Simulation summary

1. Sr2PdSn2O8 (C2/m): DFT-r2SCAN one-dimensional rms displacement of Sr atoms at 0 K 0.040 Å, one-dimensional rms displacement of Pd atoms at 0 K 0.030 Å, one-dimensional rms displacement of Sn atoms at 0 K 0.031 Å, one-dimensional rms displacement of O atoms at 0 K 0.055 Å
2. hexagonal CaCdGe (P-62m), negative charge carriers (e⁻): r²SCAN + SOC (remark: The undoped crystal's own electrons and holes change the coefficient by 10 μV/K or more up to 10²⁰ per cm³ at 300 K, up to 10²⁰ at 600 K and up to 10²⁰ at 900 K, and the second set's often at heavier doping and lower temperature too. Those values hang on the overlap, and on giving electrons and holes the same relaxation time. r2SCAN can close a real gap. HSE06 gives these bands no gap) Seebeck coefficient at 900 K and a carrier concentration of 1e+18 cm⁻³ -80 μV/K, Seebeck coefficient at 900 K and a carrier concentration of 1e+19 cm⁻³ -83 μV/K, Seebeck coefficient at 900 K and a carrier concentration of 1e+20 cm⁻³ -106 μV/K, Seebeck coefficient at 900 K and a carrier concentration of 1e+21 cm⁻³ -103 μV/K
3. orthorhombic CsErTe3Zn (Cmcm), for T = 300 K: r²SCAN+rVV10 phonon frequency below which 50% of the heat is carried for a grain size of 100 nm 36 cm-1, phonon frequency below which 90% of the heat is carried for a grain size of 100 nm 85 cm-1
4. monoclinic NiP2S6 (C2), for T = 600 K: r²SCAN+rVV10 intragrain lattice thermal conductivity along a for a grain size of 100 nm 4.0 W m-1 K-1, intragrain lattice thermal conductivity along b for a grain size of 100 nm 3.8 W m-1 K-1, c-axis κ_ph within one 100 nm crystallite 1.0 W m-1 K-1
5. hexagonal In3Ir2Y3 (P-62m): PBEsol + SOC ω_p (E ∥ a) 2.8 eV, c-axis plasma frequency 4.4 eV
6. orthorhombic Ba3F10Th (Cmcm): DFT-r2SCAN (remark: has imaginary modes; without LO-TO splitting) highest-frequency Γ mode without LO–TO splitting 519 cm-1
7. orthorhombic BaNiO5Pr2 (Immm): r²SCAN+U and HSE06 frequency of the strongest IR mode 301 cm-1, absolute infrared intensity of the most intense band 1471 km/mol, total infrared intensity 6860 km/mol, largest ω_LO among the polar modes 712 cm-1
8. orthorhombic CCa4N4 (Pnma): DFT-r2SCAN hull distance 0.0 meV per atom, cohesive energy per atom 4.91 eV per atom, density ρ 2.70 g/cm^3